Calculated properties

Within r2SCAN+rVV10, the O interstitial near the amorphous SiO₂/monolayer MoS₂ interface (7.8 Å past interface 2 into the amorphous SiO₂, for q = 0 bound to 1 O + 1 Si, for q = -2 bound to 2 Si) (remark: one site in one model; a metastable level in HSE06; the same calculation in HSE06 missed its lab check) is found to have a trap level Et(0/-1) measured from EV of the MoS₂ monolayer of 0.72 eV and a trap level Et(-1/-2) measured from EV of the MoS₂ monolayer of 0.68 eV.

the S_O substitutional defect near the interface of amorphous HfO₂ on 1L MoS₂ (within a-HfO₂, 1.2 Å beyond interface 1, first shell of 3 Hf) was studied in TASK (remark: one site in one model; includes a wider rearrangement of the stack; not converged with the cell's size; the same calculation in HSE06 missed its lab check), where its trap level Et(+4/0) measured from EV of the MoS₂ monolayer equals 0.80 eV.

Within TASK, the O interstitial near the amorphous Al₂O₃/monolayer MoS₂ interface (d = 5.5 Å from interface 1 into a-Al₂O₃, first shell: 2 Al / 1 O (charge +1), 3 Al (charge -2)) (remark: one site in one model; the glass itself may hold the carrier; not converged with the cell's size; its depth differs with its charge; the same calculation in HSE06 missed its lab check) is found to have a trap level Et(0/-2) measured from EV of the MoS₂ monolayer of 0.59 eV.